DFT results

Q: What does r2SCAN+rVV10 give for Na2CdS2 (space group P3m1)?
A: The atomic volume is 21.7 Å³/atom.

Task: estimate the DFT (r2SCAN) result for HfPd (space group Cmcm).
Answer: elongation of the Wulff shape 1.01, equilibrium morphology flatness 1.12, Wulff area fraction of the main facet family 43 %, ⟨γ⟩_Wulff 1.81 J/m², formation energy of a 5 nm nanoparticle -0.419 eV/atom and particle sphericity from the Wulff construction 0.94

Q: What does r2SCAN+rVV10 give for BiNi₂InO₆ (space group R3)?
A: The largest atomic magnetic moment is 1.58 Bohr magnetons, the saturation magnetization is 0.00 T, the absolute value of the spin polarization at EF is 17 % and the E(lowest non-FM order) − E(FM) is -73 meV per magnetic atom.

Task: estimate the revTPSS result for MnP-type NiSi (space group Pnma).
Answer: formation energy -0.58 eV/atom
Measurements on it find a formation enthalpy of -89.6 kJ/mol (298 K).